First-principles data

1. Nb₃V₃Sn₂ [R32], +0.8% equibiaxial strain in (0001): LDA lattice strain perpendicular to the (0001) planes -0.955 %
2. SnGe2Si5 [P3m1], +1.6% biaxial strain in the (0001) plane: r2SCAN lattice strain perpendicular to the (0001) planes -0.559 %
3. Ag₃Sb [P6̄m2], -1% equibiaxial strain in (0001): PBEsol lattice strain perpendicular to the (0001) planes 0.915 %
4. CoPt₂Ni [P3m1], +1.5% equibiaxial strain in (0001): PBEsol lattice strain perpendicular to the (0001) planes -1.330 %
5. ordered MoSe₁.₅Te₀.₅ [P3m1], +1.2% equibiaxial strain in (0001): PBE+D3(BJ) lattice strain perpendicular to the (0001) planes -0.486 %
6. ScMn₂Sb₂ [P3̄m1], +2.4% equibiaxial strain in (0001): PBEsol lattice strain perpendicular to the (0001) planes -2.271 %
7. ordered GaSe₀.₂₅S₀.₇₅ [P3m1], -1.6% equibiaxial strain in (0001): PBE+D3(BJ) lattice strain perpendicular to the (0001) planes 0.858 %
8. HfMoN₂ [P6̄m2], +1% equibiaxial strain in (0001): PBE lattice strain perpendicular to the (0001) planes -0.827 %
9. FePtNi [P3m1], +2% equibiaxial strain in (0001): PBEsol lattice strain perpendicular to the (0001) planes -1.357 %
10. PtNiTe2 [R3m], +0.8% biaxial strain in the (0001) plane: PBEsol lattice strain perpendicular to the (0001) planes -1.023 %
11. ordered ZnS₀.₅Se₀.₅ [P3m1], +2% equibiaxial strain in (0001): PBE lattice strain perpendicular to the (0001) planes -1.141 %
12. ScInO₃ [R3c], -1.2% equibiaxial strain in (0001): PBEsol lattice strain perpendicular to the (0001) planes 1.269 %
13. Zn₂SnGeO₆ [R3], -1.5% equibiaxial strain in (0001): PBE lattice strain perpendicular to the (0001) planes 1.288 %
14. strontium cerate (SrCeO₃) [P3m1], -4.5% equibiaxial strain in (0001): PBE lattice strain perpendicular to the (0001) planes 4.644 %
15. ordered Sn₀.₇₅Si₀.₂₅Se₂ [P3̄m1], -0.75% equibiaxial strain in (0001): PBE+D3(BJ) lattice strain perpendicular to the (0001) planes 0.722 %
16. Sc₃InAlN₅ [R3m], +1.2% equibiaxial strain in (0001): LDA lattice strain perpendicular to the (0001) planes -0.605 %
17. α-Sr₃P₂O₈, -0.8% equibiaxial strain in (0001): LDA lattice strain perpendicular to the (0001) planes 0.469 %
18. La₂YLuO₆ [P3m1], -1.5% equibiaxial strain in (0001): PBEsol lattice strain perpendicular to the (0001) planes 1.746 %
19. Ta₂NbWC₄ [P6̄m2], -2% equibiaxial strain in (0001): r2SCAN lattice strain perpendicular to the (0001) planes 0.744 %
20. Pt₃Se₄Te₂ [P3̄m1], -0.75% equibiaxial strain in (0001): PBE+D3(BJ) lattice strain perpendicular to the (0001) planes 1.047 %
21. InAlPSb [R3m], +4.5% equibiaxial strain in (0001): PBE lattice strain perpendicular to the (0001) planes -2.249 %
22. Al₂CS [R3m], -2.4% equibiaxial strain in (0001): PBE lattice strain perpendicular to the (0001) planes 1.009 %
23. ordered MoS₁.₂₅Se₀.₇₅ [P3m1], +2% equibiaxial strain in (0001): PBE+D3(BJ) lattice strain perpendicular to the (0001) planes -0.700 %
24. Hf₂NbTi₂C₅ [R3m], +1.5% equibiaxial strain in (0001): PBE lattice strain perpendicular to the (0001) planes -0.816 %